Calculated properties

## melt-quenched amorphous InGaZnO$_{4}$ (quench rate 3 K/ps), O atom (bonded to 2 In and 2 Ga; 3.95 Å from the defect) at interstitial H (charge +1; as a hydroxyl; nearest metals Ga at 2.5 Å, Ga at 2.5 Å, In at 2.7 Å, In at 2.7 Å and In at 3.0 Å)
HSE06 on r2SCAN geometries results
remark: such values missed their lab check; a learned potential made the glass
oxygen-17 quadrupolar coupling C_Q: 4.12 MHz